Computed values

[TM] Ta6NbMo (space group Cmmm), neutral C interstitial, 32-atom cell: DOS within ~0.4 eV of E_F = 1.082 states/eV per atom
[r²SCAN+D3(BJ)-ATM] AlBiO4 (space group Cmmm), (100) surface, 6.5 Å film: electron affinity (EA) = 7.24 eV
[SevenNet-l3i5 (machine-learned potential)] PtPd6Au2 (001) surface (space group C2/m), film thickness 15.8 Å: surface energy γ = 1.10 J/m²
[r2SCAN] ordered ZrSe1.5Te0.5, neutral selenium-site vacancy (site 3 of 3) in a sheet, simulation box of 24 atoms (remark: doubtful): WF = 4.77 eV
[r²SCAN+rVV10] Ca2Co4Ge3P (space group P4mm), neutral cobalt-site vacancy (next to 4 Ge), simulation box of 40 atoms: DOS within ~0.4 eV of E_F = 0.515 states/eV per atom, spin polarization near E_F = 13.45 %, total spin moment m_s of the cell = 3.519 Bohr magnetons, largest single-site spin moment (m_max) = 0.655 Bohr magnetons
[PBEsol] Li2TiN2 (11-20) surface (space group P-3m1), film thickness 4.6 Å: surface energy γ = 2.09 J/m²
[rev-vdW-DF2] InSiTe3 (space group P-31m): V/N = 31.3 Å3/atom
[LDA] Ag2Zn2InGa (space group Pm): DOS within ~0.4 eV of E_F = 0.319 states/eV per atom
[SevenNet-l3i5 (machine-learned potential)] CaZnAl (100) surface (space group Imm2), film thickness 9.0 Å: surface energy γ = 0.71 J/m²
[PBEsol] GaAl2N3, (010) film, about 14 Å thick ({110} on the underlying cubic axes), with B for the outermost Al: IP = 5.82 eV
[r2SCAN] Y4TeSe2 (space group R-3m), neutral selenium-site vacancy, simulation box of 28 atoms: DOS within ~0.4 eV of E_F = 0.646 states/eV per atom
[PBEsol] Ba2MgGa7 (space group P-4m2): elastic constant C33 = 82.14 GPa, elastic constant C44 = 45.98 GPa, ν (Hill average) = 0.228